Compound & Space group & Functional & Remark & ΔH$_{f}$ [eV per atom] \\
\hline
GdCo$_{2}$Ni$_{2}$B & Cmm2, #35 & PBE+U & - & -0.35 \\
WC$_{2}$SiO$_{8}$ & Pm, #6 & GGA-PBEsol & - & -1.23 \\
TaNbO$_{4}$ & P2$_{1}$/c, #14 & GGA-PBEsol & - & -2.67 \\
RbDyCoO3 & C2/m & PBE+U & - & -2.38 \\
LuNbO4 & P-4m2 & r²SCAN & - & -3.26 \\
Cu2GaAlO4 & C2/m & r²SCAN & - & -1.93 \\
Sr2LaTaO6 & P4/mmm & SevenNet-0 (machine-learned potential) & - & -2.83 \\
SrCaZrMnO6 & Pmmm & SCAN & doubtful: it includes the strain energy of another functional's geometry & -3.10 \\
GaInBN$_{3}$ & Cmcm, #63 & DFT-LDA & doubtful: it includes the strain energy of another functional's geometry & -0.21 \\
PbSi3C2Ge2 & Cm & DFT-LDA & - & 0.34 \\
Ga$_{4}$AlAs$_{5}$ & I$\bar{4}$, #82 & GGA-PBE & doubtful: it includes the strain energy of another functional's geometry & -0.37 \\
BiSbS3 & Cc & GGA-PBEsol & - & -0.26 \\
L11 NiCu & - & vdW-DF-C09 & doubtful: it includes the strain energy of another functional's geometry & 0.01 \\
Sn$_{4}$S$_{7}$Se & R3m, #160 & PET-MAD-S 1.6 (machine-learned potential) & - & -0.51 \\
SrMgB$_{8}$ & Pmn2$_{1}$, #31 & GGA-PBE & - & -0.12 \\
HfTaN2 & Pmmn & PET-OMat-S (machine-learned potential) & - & -1.45 \\